Calculated properties

crystal	case	theory	remark	initial-state ΔBE(Sn 3d) vs. defect-free crystal (single atom at r = 2.7 Å from defect center) [eV]	initial-state ΔBE(Sn 3d) vs. defect-free crystal (single atom at r = 3.2 Å from defect center) [eV]	initial-state ΔBE(Sn 3d) vs. defect-free crystal (single atom at r = 3.9 Å from defect center) [eV]
rutile stannic oxide	Zn-on-Sn substitution paired with an O-site vacancy, net charge 0 e	DFT (r2SCAN)	such values missed their lab check, which had only other elements	0.48	0.62	-0.48